Calculated properties

Compound; System; Theory; Remark; Quadrupole coupling C_Q of ⁶⁷Zn [MHz]
amorphous InGaZnO4 with a low mass density of 5.24 g cm⁻³; Zn atom (bonded to 4 O at 1.93 to 1.99 Å), quenched sample no. 1, free of defects; LAK on r2SCAN geometries; "such values missed their lab check; a learned potential made the glass"; 11.6